First-principles data

PBEsol gives the (11-20) surface of δ-AuSn (space group P63/mmc) (6.5 Å film) (remark: doubtful) a shortest interatomic distance of 2.765 Å.